Calculated properties

Formula  System  Functional  Remark  Portion of the band attributable to the stated motion [%]
α-cristobalite SiO₂(101) slab bearing 4.9 single silanols (≡Si-OH) per square nanometer of surface  band of the rock of CH3 bonded to C (mixed with the C-O stretch of O bonded to C and Hf; the 2nd highest in wavenumber of 5 such; 2 modes per cell) at the reacting site after the step O-H* + Hf(OiPr)4 → O-Hf(OiPr)3* + iPrOH, simulation cell of 1.6 nm²  r2SCAN+rVV10  the product may have lower forms  62